DFT results

crystal; system; theory; remark; electron Schottky barrier shift (positive if the effective work function rises) [eV]
an O vacancy in a stack of amorphous SiO2 between TaN(001) electrodes with 4.0 more O per nm²; 2.2 Å from the electrode's outer plane at interface 1, at a site bonded to 1 Si + 1 Ta, 8.0×10¹³ per cm²; PBEsol; "one site in one model; only its sign was checked against measurements"; 0.24